Simulation summary

Compound; Symmetry; Case; Method; Remark; Result
LaAg₂Zn₂; -; (100) thin film, about 8 Å thick (on the ordered crystal's own axes); hybrid DFT (HSE06); -; DOS near EF (about ±0.2 eV) 0.454 states/eV per atom
(110) MgVCo₂ surface; P4/mmm; 4.0 Å film; DFT (r2SCAN); doubtful; "DOS near EF (about ±0.2 eV) 0.630 states/eV per atom; spin polarization around the Fermi energy 7.81 %; largest local spin magnetic moment μ_spin 1.435 μ_B"